Calculated properties

- lanthanum copper phosphide (LaCu3P2) (space group C2/m): DFT (PBEsol) formation enthalpy -0.66 eV per atom
- ordered GaSe0.75S0.25 (space group Cm): r2SCAN+D3(BJ) mean layer spacing 7.957 Å
- intermetallic Ni2CuAl3 (space group P2_1/m), neutral Al antisite on the Ni site (site 1 of 2), 24-atom cell, from the pure elements: DFT (r2SCAN) E_form 2.14 eV
- intermetallic MgZnIn (space group P-6m2): PET-OMat-S (machine-learned potential) elastic modulus C44 9.03 GPa, Hill-averaged Poisson ratio 0.421, longitudinal wave speed cL in a polycrystal 3.390 km s⁻¹, polycrystalline transverse sound velocity 1.250 km s⁻¹, ΘD (elastic) 152.7 K